DFT results

We ran rev-vdW-DF2//r²SCAN+rVV10 on the ligand transfer O* + GeF4 → O-GeF3* + F*, which hands F to a top Mo atom (originally bonded to 6 O) on bare α-MoO3(010) (1.29 nm² cell) (remark: not checked against measurements; the slab may be too thin) and found that its energy barrier from the adsorbed state is 0.78 eV, its TS energy relative to separated reactants is 0.56 eV, its reverse activation barrier, Ea,rev is 0.14 eV and its overall energy barrier (largest energy rise from any state to any later state) is 0.78 eV.
When one zirconium atom on an unsupported, defect-free monolayer of GaSe (where it lands) is calculated with r²SCAN+rVV10 (remark: this method missed its lab check; the atom pulls one of the sheet's from its place), the distance of the atom from the monolayer mid-plane is 2.45 angstrom.
We ran DFT-r2SCAN on beryllium hopping between interstitial positions in Ti₂CN (#141) (an ordered alloy) (remark: not checked against measurements) and found that its activation energy for migration in the [100] direction is 1.78 eV, its 3D migration barrier is 1.92 eV and its highest saddle-point energy along the Be diffusion path relative to bulk Be is 5.24 eV.
When the reaction Ru(chd)(CO)3* → Ru(cyclo[CH2CHCHCHCHCH])(CO)3* + H* on Ru(10-15) precovered with 1.2 chd per nm² (1.69 nm² cell, chd: 1,3-cyclohexadiene) is calculated with RPBE//rev-vdW-DF2 (remark: an adsorbed state may be short-lived; no saddle, as the path falls straight to the products), the barrier along the proposed path, relative to the adsorbed reactant is 0.52 eV.
When NH₃* + O* → NH₂* + OH* on Rh(111) predosed to 11.9 O per nm² (1.01 nm² cell) is calculated with r²SCAN+rVV10//rev-vdW-DF2 (remark: not checked against measurements; the slab's lower magnetic state isn't used), the reaction energy at infinite separation of the adsorbed species is 1.02 eV.
We ran DFT-HSE06 on N on O's site next to Y on Hf's site in monoclinic HfO2 (P21/c) (charge +3, spin 1/2, on the O site with 3 Hf at a mean 2.08 Å, about C1 symmetry, nucleus: Hf with 7 O at 2.02 to 2.26 Å and 1 N at 2.58 Å, 2.58 Å from the atom with the most spin) and found that its Voronoi spin population of the atom is 0.001 electrons and its d contribution to the site's PAW-sphere spin magnetisation is -0.001 electrons.
We ran ωB97X-D3(BJ) on the gas-phase oxidative addition Ru(CH3)Cp(CO) + GeH4 → RuH(GeH3)(CH3)Cp(CO) and found that its 298 K reaction entropy at 1 bar is -163.4 J/(mol K) and its zero-point vibrational energy contribution to the heat of reaction is 15.4 kJ/mol.
We ran ωB97X-D3(BJ) on the exchange reaction CuI(g) + SiH(CH₃)₃(g) → CuH(g) + SiI(CH₃)₃(g) and found that its length of the reacting Cu–I bond in the first reactant is 2.37 angstrom, its Mayer bond order (MBO) of the reactive Cu–I bond in the first reactant is 1.04, its Hirshfeld partial charge on the Cu atom of the first reactant is 0.36 e, its r(Si-H) for the reacting bond of reactant 2 is 1.49 angstrom, its Mayer bond index for the Si-H bond that reacts in the second reactant is 0.94 and its Hirshfeld charge on Si in the second reactant is 0.36 e.